Computed values

a 5-layer stack of BN in Ab Bc Ab Ba Ab stacking, sites lettered from the bottom, anions in capitals
functional: rev-vdW-DF2
remark: not checked against measurements
distance between neighboring atomic planes at the interface of layers 1 and 2 from the bottom: 3.272 Å
distance between neighboring atomic planes at the interface of layers 2 and 3 from the bottom: 3.258 Å
distance between neighboring atomic planes at the interface of layers 3 and 4 from the bottom: 3.271 Å
distance between neighboring atomic planes at the interface of layers 4 and 5 from the bottom: 3.284 Å